HISS run on a Si dangling bond (backed by three O) with As in place of the Si near the interface of SiO2 on Si(110), 4.3 Å into the amorphous SiO2 from interface 2 (remark: one site in one model; shallow levels aren't counted) finished: stable defect charge state q from VBM to CBM of Si = 0.00 e